Simulation summary

[DFT-r2SCAN] non-crystalline InGaZnO4 formed by cooling at 270 kelvin per picosecond, Ga atom (bonded to 4 O; 3.38 Å from the defect) at interstitial H (charge -1; as H on metal; nearest metals Zn at 1.7 Å, In at 2.0 Å, Zn at 2.1 Å, Ga at 2.7 Å and Ga at 3.4 Å) (remark: not checked against measurements; a learned potential made the glass; usually not the lowest form at this charge; without the cell's charged background, about 0.2 eV higher per unit of positive charge; with the core hole its sign may differ): Ga 1s XPS binding energy shift (initial-state approximation) referenced to the mean of all Ga sites in the defect-free film = -0.23 eV, initial-state Ga 1s core-level shift (CLS) from the same atom's binding energy in the pristine structure = -0.03 eV